DFT results

According to r²SCAN, cubic Si (Fd-3m, cubic) (in shear on (110) along [1-10], other stresses relaxed) (remark: this method missed its lab check) has an ideal shear strength (first maximum of the true stress) of 10.5 GPa and an ideal-strength-to-shear-modulus ratio of 0.197.